Fm-3m HfN(100) on P21/m MoTe2(001) / r2SCAN+rVV10 / work of separation 1.48 J/m² / shortest distance across 2.85 Å / contact potential -2.60 eV